Simulation summary

PET-OMAD-S (machine-learned potential) predicts that CuPt-ordered In2PAs (space group R3m) (+0.5% uniaxial strain along [0001]) has a softest optical mode frequency at q = 0 (negative if unstable) of 47.84 cm⁻¹.